second intermediate in the aqueous cleavage of the Ga-O bond of Ga(OH)2(H2O)-OSi(OH)3 (a cluster model of a silicate of Ga) by HF with H3O⁺, 3 further explicit waters, etchant at 1 mol/L, its parts already together, a path on which the metal first binds the new group; at this point: with the bond whole and a new group other than water on the metal by B3LYP-D4/C-PCM => angle between the new bond and the bond to the leaving group 90 degrees